DFT results

diamond cubic Si (Fd-3m), Bi on Si's site next to interstitial F, charge 0, C3v symmetry, local vibrational mode: the only one, mainly a stretch of Si-F by r²SCAN → harm. freq. 571 cm-1, harmonic frequency calculated in the 64-atom host supercell with one k-point 575 cm-1, harmonic frequency with one ²⁸Si atom 1.72 Å from the defect's F replaced by ³⁰Si 565 cm-1